the addition VOCl3(g) + N2H4(g) → V(NH2NH)(OH)Cl3(g) was studied in transition-state theory with Eckart tunneling on PBE0-D3(BJ)//ωB97X-D3(BJ) (remark: not checked against measurements; may be far slower at low pressure), where its decadic logarithm of the reaction rate constant in cm³ per molecule per second at 100 °C in the high-pressure limit equals -25.3, its decadic logarithm of the reaction rate constant in cm³ per molecule per second at 200 °C in the high-pressure limit equals -23.3, its decadic logarithm of the reaction rate constant in cm³ per molecule per second at 300 °C in the high-pressure limit equals -21.9 and its decadic logarithm of the reaction rate constant in cm³ per molecule per second at 400 °C in the high-pressure limit equals -20.8.